Crystal, System, Method, net Bader charge of the copper atom in the ground state [e], "Bader charge on Cu in the core-hole state, including the charge of the hole [e]", max–min spread in initial-state Cu 2p3/2 chemical shifts among like atoms [eV]
bare Cu(111) slab, "surface Cu atom (bonded to H and 9 Cu, and to Si of the adsorbate; 0.1 Å above the adsorbate-free surface's top heavy atom; one of 2 alike) beside intact adsorbed SiH2(NHtBu)2, surface coverage 0.67 nm⁻²", r2SCAN on r2SCAN+rVV10 geometries, -0.01, 0.50, 0.05